Within r²SCAN+rVV10, NH2TeF5 in P21 is found to have an electron density of states mass of 0.89 m_e, an effective density of conduction states at 300 K of 2.1e+19 per cm³, a distance to the next conduction band of 0.70 eV, a hole mass of 6.7 m_e, a hole density of states mass of 5.7 m_e and an effective density of valence states at 300 K of 3.5e+20 per cm³.
ordered CsSb$_{0.5}$As$_{0.5}$ in #44 was studied in r²SCAN+rVV10, where its electron density of states mass equals 0.54 m_e, its effective density of conduction states at 300 K equals 1e+19 per cm³, its distance to the next conduction band equals 1.73 eV, its hole mass equals 2.1 m_e, its hole density of states mass equals 3.6 m_e and its effective density of valence states at 300 K equals 1.7e+20 per cm³.